{"formula": "orthorhombic MnFeGe", "sg": "Pmmn", "case": "biaxial ε_∥ = +0.8%, (001) plane", "xc": "GGA-PBEsol", "strain energy [meV/atom]": 1.240, "avg. in-plane stress (+ = tension) [GPa]": 2.156}
{"formula": "tetragonal O", "sg": "P42/mnm", "measured": "O2 (solid): refractive index 1.25 (4 K)", "xc": "sX-LDA", "remark": "doubtful: the result may have an error that comes from the set-up or the analysis", "photon energy at which the absorption coefficient reaches 10 μm⁻¹ [eV]": 10.35, "reflectivity at 589 nm [%]": 1.837, "refractive index at a wavelength of 589 nm": 1.314, "refractive index at a wavelength of 193 nm": 1.370}